Simulation summary

HSE06 predicts that YAlO3 (yttrium monoaluminate) in R32, #155 (+2.4% [1-100] uniaxial strain, lateral dimensions fixed) has a calculated energy gap of 5.71 eV.
PBE gives Y2Ni3PCl in R3m, #160 (uniaxially strained by +2% along [0001]) a calculated energy gap of 0.00 eV.
As measured, LaBi (Fm-3m) has a band gap of 0 eV (NaCl type, a metal, no gap). revPBE predicts that LaBi in Fm-3m has a calculated energy gap of 0.00 eV.
r2SCAN+rVV10 gives SrCu2SnSe4 (copper strontium tin selenide) in Ama2, #40 a calculated energy gap of 0.53 eV.